1. tetragonal ScCaSe2 (space group P4/nmm), neutral Se vacancy defect (next to 5 Ca and 1 Sc), 32-atom cell, from the pure elements: PET-OMAD-S (machine-learned potential) formation energy E_f 4.24 eV
2. tetragonal Al2PdIr2FeTi2 (space group P-4m2), In replacing Ir (8-fold site), 1 in 8: r²SCAN substitutional energy 3.17 eV
3. Ga5N2P3 (space group Imm2): LDA (remark: doubtful: it includes the strain energy of another functional's geometry) E_f -0.40 eV per atom
4. trigonal Ni2PdCo3 (space group P3m1), (11-20)-oriented surface, 5.1 Å film: GGA-PBEsol mean density of states in a window of roughly ±0.2 eV centred on EF 1.254 states/eV per atom, spin polarization near the Fermi level -75.59 %, highest spin magnetic moment among all atomic sites 1.986 Bohr magnetons
5. tetragonal BiCu2O4 (space group I41/a): HSE03 magnetization M 0.14 Bohr magnetons per atom
6. tetragonal Cu2Co3RuTi6 (space group P4mm), Ag replacing Ru, 1 in 4: GGA-PBEsol substitutional energy 2.12 eV
7. monoclinic Hf5C4O (space group C2/m): MVS mean density of states in a window of roughly ±0.4 eV centred on EF 0.187 states/eV per atom
8. monoclinic CoGdB2 (space group Cc): HSE magnetization M 1.75 Bohr magnetons per atom
9. orthorhombic CdCu2SiS4 (space group Pmn21), Ta replacing Cu, 1 in 8: r²SCAN substitutional energy 3.71 eV
10. monoclinic HfSe3 (space group P21/m), Rh replacing Hf, 1 in 8: r²SCAN+D3(BJ) lattice parameter along the a axis 5.407 Å, unit-cell parameter b 3.679 Å, c lattice constant 9.431 Å, mean dopant-site bond length (CN = 8) 2.701 Å, volumetric strain based on volume per atom -1.397 %
11. orthorhombic ZrSb (space group Cmcm), (010)-oriented surface, 5.2 Å film: HISS mean density of states in a window of roughly ±0.2 eV centred on EF 0.549 states/eV per atom
12. Mn2Ge, (10-10) film, about 14 Å thick, with Ni for the outermost Mn: LDA mean density of states in a window of roughly ±0.2 eV centred on EF 1.018 states/eV per atom, spin polarization near the Fermi level -7.12 %, highest spin magnetic moment among all atomic sites 2.227 Bohr magnetons